Simulation summary

Q: What does r²SCAN give for the (101) surface of Fe8N (space group I4/mmm) (16.5 Å film)?
A: The work function φ is 4.70 eV.

Q: What does HSE03 give for Cl6PdTl2 (1 1 1) (space group Fm-3m) (11.2-Å-thick slab) (remark: doubtful: it includes the strain energy of another functional's geometry)?
A: The γ_surf is 0.05 J m-2.

Task: estimate the MACE-MPA-0 (machine-learned potential) result for CoH3Lu (space group Cmcm) (remark: without LO-TO splitting).
Answer: highest phonon wavenumber at q = 0 (without LO–TO splitting) 1512 1/cm

Q: What does HSEsol give for the neutral V_Sb defect in Pd3Sb2 (space group Ibam) (30-site supercell)?
A: The average DOS within approximately ±0.4 eV of the Fermi level is 0.338 states/eV per atom.

Q: What does r²SCAN give for CrIr6Mn (space group P-6m2)?
A: The crystallographic density Dx is 19.02 g/cm³, the ⟨dNN⟩ is 2.659 Å, the lattice parameter a is 5.422 Å, the c is 4.322 Å, the average nearest-neighbor distance around Cr (CN = 12) is 2.684 Å and the average nearest-neighbor distance around Mn (CN = 12) is 2.686 Å.

Task: estimate the PET-OMat-S (machine-learned potential) result for Zn substituting for Al (site 2 of 3) in Ga2Al3PAs4 (space group R3m) (1 in 21).
Answer: substitution energy E_sub 0.76 eV

Q: What does r²SCAN give for the (101) surface of NbFe4Pt5 (space group P4/mmm) (10.8 Å film)?
A: The average DOS within approximately ±0.2 eV of the Fermi level is 0.585 states/eV per atom, the spin polarization around the Fermi energy is -36.24 % and the largest atomic spin magnetic moment is 3.424 Bohr magnetons.

Task: estimate the HSE result for the Cd_Ir defect in IrSn (space group P-3m1) (substituted fraction x = 1/18).
Answer: substitution energy E_sub 0.56 eV